HSEsol run on tetragonal NiCoScGe2 (space group I-4m2), (1 0 0) surface, film thickness 3.8 Å (remark: doubtful: it includes the strain energy of another functional's geometry) finished: surface energy γ = 1.70 J/m²
DFT-PBEsol run on hexagonal Ni2U (space group P63/mmc), (10-10) surface, film thickness 8.4 Å finished: surface energy γ = 2.24 J/m²
DFT (r2SCAN) run on MgIr2O6 (space group P42/mnm), (001) surface, 9.3 Å film finished: surface energy γ = 2.39 J/m²
hybrid DFT (HSE06) run on trigonal PdBaSbO6 (space group P312), (11-20) surface, film thickness 10.5 Å (remark: doubtful: it includes the strain energy of another functional's geometry) finished: surface energy γ = 0.82 J/m²
hybrid DFT (HSE06) run on hexagonal InNi2Mg (space group P63/mmc), (10-10) surface, film thickness 11.1 Å (remark: doubtful: it includes the strain energy of another functional's geometry) finished: surface energy γ = 1.66 J/m²
PET-OMAD-S (machine-learned potential) run on BaSrIrGa (space group R3m), (11-20) surface, 4.3 Å film finished: surface energy γ = 0.51 J/m²
PET-OMat-S (machine-learned potential) run on orthorhombic MnCrV3 (space group Cmcm), (0 0 1) surface, film thickness 8.1 Å finished: surface energy γ = 2.88 J/m²
DFT-PBEsol run on tetragonal Au4Pd2Ca (space group I4/mmm), (1 0 1) surface, film thickness 8.4 Å finished: surface energy γ = 1.30 J/m²
DFT (r2SCAN) run on monoclinic TaWAs3 (space group C2/m), (1 0 0) surface, film thickness 22.1 Å finished: surface energy γ = 0.67 J/m²
DFT-PBEsol run on trigonal Zn2Ag2SrBa (space group P-3m1), (11-20) surface, film thickness 9.2 Å finished: surface energy γ = 0.71 J/m²
hybrid DFT (HSE06) run on rhombohedral TiZrHf2N4 (space group R-3m), (11-20) surface, film thickness 7.9 Å (remark: doubtful: it includes the strain energy of another functional's geometry) finished: surface energy γ = 2.85 J/m²
r²SCAN+SOC run on tetragonal PtIr (space group I41/amd), (0 0 1) surface, film thickness 3.9 Å (remark: doubtful: it includes the strain energy of another functional's geometry) finished: surface energy γ = 2.48 J/m²